DFT results

When a surface Si atom (bonded to O and 2 Si, and to O of the adsorbate; 1.4 Å below the adsorbate-free surface's top heavy atom) beside reacted HCHO (inserted into a surface Si-Si bond) on Si(100)-(2×1), with one OH and one H on each dimer, and every OH on the same side of the row (coverage 0.85 per nm²) is calculated with HSE06 ΔSCF on r2SCAN+rVV10 geometries (remark: the surface is metastable, as it has a lower form; other products may be lower), the E_B(Si 2p3/2) (adsorbate-free surface E_vac = 0, calibrated to one experimental line) is 105.34 eV and the Si 2p3/2 BE shift from the substrate signal is 1.66 eV.
We ran HSE06 ΔSCF on r2SCAN+rVV10 geometries on a Si atom (in C4H13N2Si; bonded to H and 2 N, and to N of the surface) of reacted SiH(NMe2)3 (split into C4H13N2Si (on Ga and N) and C2H6N (on Ga)) on bare GaN(10-10) (coverage 1.01 per nm²) (remark: its lab check passed, but had no case like this; other products may be lower) and found that its E_B(Si 2p3/2) (adsorbate-free surface E_vac = 0, calibrated to one experimental line) is 106.52 eV.
We ran PBEsol ΔSCF on r2SCAN+rVV10 geometries on a Si atom (in SiH3; bonded to 3 H, and to O of the surface) of reacted SiH3Cl (split into SiH3 (on O) and Cl (on Hf)) on clean monoclinic HfO2(-111) slab (0.76 nm⁻² coverage) (remark: its lab check passed, but had no case like this; other products may be lower) and found that its E_B(Si 2p3/2) (adsorbate-free surface E_vac = 0, calibrated to one experimental line) is 106.48 eV.
We ran r2SCAN ΔSCF on r2SCAN+rVV10 geometries on a surface Si atom (bonded to 4 Ni and Si, and to N of the adsorbate; 0.1 Å above the adsorbate-free surface's top heavy atom; one of 2 alike) beside intact adsorbed Hf(NEtMe)4 on NiSi(010) (clean surface, Pnma indexing, b = shortest axis) (0.44 nm⁻² coverage) (remark: its lab check passed, but had no case like this; the thin slab distorts; the surface is metastable, as it has a lower form) and found that its Si 2p3/2 binding energy (referenced to the Fermi level, calibrated to one measured line) is 99.75 eV, its Si 2p3/2 BE shift from the substrate signal is 0.18 eV, its Si 2p3/2 initial-state shift vs. the substrate line is 0.07 eV and its relaxation contribution to the Si 2p3/2 chemical shift with respect to the substrate peak is 0.11 eV.
When a surface Si atom (bonded to 3 N, and to Cl of the adsorbate; 0.3 Å below the adsorbate-free surface's top heavy atom; Si-N 1.70 to 1.76 Å, Si-adsorbate Cl 2.08 Å) beside intact adsorbed TaCl5 on pristine (0001) facet of β-phase Si3N4 (0.67 nm⁻² coverage) is calculated with HSE06 ΔSCF on r2SCAN+rVV10 geometries (remark: its lab check passed, but had no case like this; the surface is metastable, as it has a lower form; partly dissociated, with a bond stretched by over 18%), the E_B(Si 2p3/2) (adsorbate-free surface E_vac = 0, calibrated to one experimental line) is 108.17 eV and the Si 2p3/2 BE shift from the substrate signal is 1.36 eV.
When a surface Si atom (bonded to H and 3 C; level with the adsorbate-free surface's top heavy atom) beside reacted SiH4 (split into SiH3 (on C) and H (on Si)) on clean 4H-SiC(11-20) surface (0.93 nm⁻² coverage) is calculated with HSE06 ΔSCF on r2SCAN+rVV10 geometries (remark: its lab check passed, but had no case like this; other products may be lower), the E_B(Si 2p3/2) (adsorbate-free surface E_vac = 0, calibrated to one experimental line) is 105.39 eV and the Si 2p3/2 BE shift from the substrate signal is -0.17 eV.
When a Si atom (in Cl4Si2; bonded to Cl and Si, and to 2 O of the surface) of the adsorbed product of the step O-H* + O-Si(SiCl3)Cl2* → (O)2Si(SiCl3)Cl* + HCl (earlier: Si2Cl6 binds at O-H and loses Cl as HCl; SiCl3 = trichlorosilyl) on (0001)-oriented α-Al2O3 with its surface hydroxylated to 15.3 bridging OH per nm² (0.73 nm⁻² coverage) is calculated with PBEsol ΔSCF on r2SCAN+rVV10 geometries (remark: its lab check passed, but had no case like this; the product may have lower forms), the E_B(Si 2p3/2) (adsorbate-free surface E_vac = 0, calibrated to one experimental line) is 106.01 eV.
We ran HSE06 ΔSCF on r2SCAN+rVV10 geometries on a surface Si atom (bonded to 4 O, and to N of the adsorbate; 0.1 Å above the adsorbate-free surface's top heavy atom) beside the adsorbed product of the step Hf(NEtMe)4 → Hf(NEtMe)3* + NEtMe* on fully dehydroxylated α-quartz SiO2(0001) face with surface siloxane bridges (0.70 nm⁻² coverage) (remark: its lab check passed, but had no case like this; the product may have lower forms) and found that its E_B(Si 2p3/2) (adsorbate-free surface E_vac = 0, calibrated to one experimental line) is 108.47 eV and its Si 2p3/2 BE shift from the substrate signal is -0.57 eV.